Ni-Cu-Ag-Al compound Ni2CuAg5Al2 in #6; WC; magnetic moment: 0.07 μB/atom
Hf-Mo-Ru compound Hf5MoRu4 in #123, (1 0 1) surface plane, 6.3 Å film; DFT-HSE06; E_vac − E_F: 3.66 eV
montroydite (mercuric oxide) in #62, Se-for-Hg substitution (Se_Hg), 1 in 16; r²SCAN+rVV10; calculated widest band gap in the vicinity of the Fermi level: 0.785 eV; calculated HOMO-LUMO gap: 0.459 eV; vs experiment: undoped HgO (Pnma): band gap 2.15 eV (300 K)
AgSn4Sb5 in I4/mmm, Zn substituting for Sn (site 2 of 2), 1 in 20; DFT-r2SCAN (remark: doubtful: the cells may differ in a second way, such as a distortion that only some of them made, so their differences needn't come from the stated change); electronic density of states near the Fermi level (within about 0.4 eV): 0.459 states/eV per atom